Calculated properties

compound	system	functional	remark	¹⁷O C_Q [MHz]
InGaZnO$_{4}$ in the amorphous phase	O atom (bonded to 2 In, 1 Ga and 1 Zn; 3.60 Å from the defect) at an O vacancy holding one H (charge -1; as H on metal; the missing O was bonded to 1 In, 1 Ga and 1 Zn; nearest metals In at 1.8 Å, Zn at 1.9 Å, Ga at 2.1 Å, In at 2.7 Å and In at 3.5 Å)	HSE06 on r2SCAN geometries	such values missed their lab check; a learned potential made the glass; it may ionize in a larger cell; metals trap two of the electrons, and in HSE06 such forms are almost never as stable as charge +1	1.95